Rh2Mo (No. 62) | DFT-r2SCAN | energy of formation: -0.26 eV/atom
Lu2NS (No. 194) | DFT-r2SCAN | energy of formation: -2.05 eV/atom
SnIn2ZnSb4 (No. 121) | HSE06+D3 | energy of formation: -0.08 eV/atom
ordered Hf2Cd0.5Zn0.5 (No. 65) | DFT-r2SCAN | energy of formation: -0.12 eV/atom